Calculated properties

With hybrid DFT (HSE06), we obtain for CaSb2RuO6 in R3, rhombohedral (-3% uniaxial strain along [0001]) a maximum local spin moment of 1.337 μB.

With hybrid DFT (HSE06), we obtain for the thallium cadmium chromium iodide TlCdCrI6 in P312, trigonal a maximum local spin moment of 3.185 μB.

Calculations on LaCmBr3Cl3 in P-6, hexagonal (-1.5% uniaxial strain along [11-20]) with r2SCAN50 yield a maximum local spin moment of 6.654 μB.

Calculations on the zinc chromium sulfide Zn2CrS4 in Aem2, orthorhombic with hybrid DFT (HSE06) yield a maximum local spin moment of 2.462 μB.

With r2SCAN+rVV10, we obtain for CrSiSe3 in R-3, rhombohedral a maximum local spin moment of 3.169 μB.

Calculations on NaGdRuH6 in F-43m with hybrid DFT (HSE06) yield a maximum local spin moment of 6.878 μB.

Calculations on C36H22Br3N10 in P-1, triclinic (at 0.5 GPa) with r2SCAN+D4 yield a maximum local spin moment of 0.097 μB.

Calculations on Sc3CoPt2 in P4/mmm (at 4 GPa) with DFT (r2SCAN) (remark: doubtful) yield a maximum local spin moment of 1.454 μB.

Calculations on Ba2MnP2O8 in C2/m (-1.6% biaxial strain in the (001) plane) with GAM yield a maximum local spin moment of 4.532 μB.

Calculations on thortveitite-type manganese pyrophosphate with hybrid DFT (HSE06) yield a maximum local spin moment of 4.623 μB.

Calculations on the bismuth vanadium fluoride BiVF6 in R-3, rhombohedral with TASK yield a maximum local spin moment of 1.967 μB.

With TASK, we obtain for iron(II) niobate in P42/mnm, tetragonal a maximum local spin moment of 3.816 μB. Measurements on FeNb2O6 (Pbcn) find an ordered moment of 3.87 μB (for Fe, 4.2 K).

With AM05, we obtain for intermetallic FeIr2 in P-3m1, trigonal (spins 120° spiral) a maximum local spin moment of 2.242 μB.

Calculations on VBr2I in Ama2 (spins up-down-up-down) with vdW-DF2 yield a maximum local spin moment of 1.815 μB and an energy relative to the ferromagnetically initialized solution of 113.8 meV per V atom.

Calculations on lanthanum chromate(V) in I41/a, tetragonal (spins alternating (001) planes) with DFT (r2SCAN) yield a maximum local spin moment of 0.958 μB and an energy difference ΔE relative to the ferromagnetically initialised solution of 3.20 meV per Cr atom.

With LC-ωPBE, we obtain for RbCrSe2O8 in P-3, trigonal a maximum local spin moment of 2.832 μB.